Calculated properties

* SrCaAu2In8 (Pmm2): DFT-PBEsol E_f -0.3 eV atom⁻¹
* Nb2ZnAl3 (R-3m): DFT-PBEsol E_f -0.3 eV atom⁻¹